{"formula": "In2GeSe5", "sg": "P-1", "xc": "r2SCAN+rVV10", "V/N [Å^3/atom]": 25.6}
{"formula": "Sc7Si3", "sg": "Pnma", "xc": "r2SCAN meta-GGA", "V/N [Å^3/atom]": 21.3}
{"formula": "HfO(NO3)2", "sg": "P-1", "xc": "r2SCAN+rVV10", "V/N [Å^3/atom]": 13.1}
{"formula": "CaVC", "sg": "P-1", "xc": "r2SCAN meta-GGA", "V/N [Å^3/atom]": 20.9}
{"formula": "Be4SiO3N2", "sg": "Cmc21", "xc": "r2SCAN meta-GGA", "V/N [Å^3/atom]": 7.6}
{"formula": "Y2Si", "sg": "I4/mmm", "xc": "r2SCAN meta-GGA", "V/N [Å^3/atom]": 27.4}
{"formula": "Ti3AuSb5", "sg": "Pnma", "xc": "r2SCAN+rVV10", "V/N [Å^3/atom]": 21.0}
{"formula": "CsCl-type TiBe", "xc": "GGA-PBEsol", "V/N [Å^3/atom]": 12.3}